Calculated properties

## bare monoclinic HfO2(-111), surface Hf atom (bonded to 6 O, and to Cl of the adsorbate; 1.0 Å below the adsorbate-free surface's top heavy atom; one of 2 alike) beside intact adsorbed MoO2Cl2, coverage 0.76 per nm²
PBEsol ΔSCF on r2SCAN+rVV10 geometries results
remark: its lab check passed, but had no case like this; its calibration, in a metal, may not carry over; less sure for a transition metal in a compound
core-level Hf 4f7/2 binding energy (from the vacuum level of the adsorbate-free surface, calibrated to one measured line): 21.34 eV